Computed values

HSE06 on r2SCAN geometries run on InGaZnO4 (amorphous), In atom (bonded to 5 O; 3.21 Å from the defect) at interstitial H (charge +1; as a hydroxyl; nearest metals In at 2.4 Å, In at 2.7 Å, Zn at 2.8 Å, Ga at 2.8 Å and In at 2.9 Å) (remark: such values missed their lab check, which had only other elements; a learned potential made the glass) finished: quadrupole coupling C_Q of ¹¹⁵In = -224 MHz